Formula & Symmetry & System & Method & Remark & Result \\
\hline
Ta$_{3}$AlC$_{2}$ & #194 & Ti substituting for Ta (3-fold site), 1 in 24 & PET-OMAD-S (machine-learned potential) & - & substitution energy -0.62 eV \\
Cr2Rh5 & C2/c & - & GGA-PBEsol & - & volume 12.9 Å³/atom \\
ScInAlN3 & P2/m & neutral In vacancy (site 2 of 2), 48-atom cell & vdW-DF-cx & doubtful: the moment doesn't fit the electron count, so bands are partly filled on this k-mesh & net spin moment of the cell 0.601 μB; largest spin moment on one atom 0.049 μB \\
InAlPSb & P3m1 & (11-20) surface, 8.5 Å film & HSE & - & electron affinity 3.64 eV \\
K4NiPdTe4 & C2/m & - & r²SCAN & - & transverse speed of sound in a polycrystal 1.565 km/s; elastic Debye temperature 164.1 K \\
Ag4Au4Al & Cm & - & GGA-PBEsol & - & density of states within about 0.4 eV of the Fermi level 0.297 states/eV per atom; highest zone-centre vibration of the computed cell 197.5 cm⁻¹; energy of mixing from Ag8Al and Au8Al in the I4/mmm structure -47.01 meV/atom \\
IrCu$_{2}$O$_{5}$ & #15 & - & HSE & - & density of states within about 0.4 eV of the Fermi level 0.375 states/eV per atom \\
Hf$_{2}$CoSi$_{2}$(010) & #12 & 5.8 Å film & r²SCAN & - & surface energy 2.66 J/m2 \\
Al2TeSSe & Cc & - & WC & - & volume 28.3 Å³/atom \\
LaNi4Au & P-6m2 & neutral Ni vacancy (8-fold site), 36-atom cell & GGA-PBEsol & doubtful & net spin moment of the cell 4.387 μB \\
CsMnAs & #129 & neutral Mn-on-As antisite defect, 24-atom cell & GGA-PBEsol & - & mean outward shift of the defect site's first shell of neighbours 0.188 Å; largest shift of a host atom 0.318 Å \\
Y$_{3}$Sc$_{2}$In$_{3}$N$_{8}$ & #12 & neutral In vacancy (site 1 of 2), 32-atom cell & r²SCAN & - & net spin moment of the cell 2.937 μB; largest spin moment on one atom 0.443 μB \\
BeHg6Te7 & R3 & neutral Te interstitial, 28-atom cell, from the pure elements & HSE & doubtful: it includes the strain energy of another functional's geometry & formation energy 1.73 eV \\
Co$_{3}$Si & #59 & - & WC & doubtful: it includes the strain energy of another functional's geometry & formation energy -0.31 eV/atom \\
M-GdTaO$_{4}$(110) & - & 9.6 Å film & HSEsol & - & computed band gap 5.26 eV \\
Hf2Pt2GaBi & I-42d & - & r²SCAN & - & hole mass (harmonic mean over directions) 0.342 m_e \\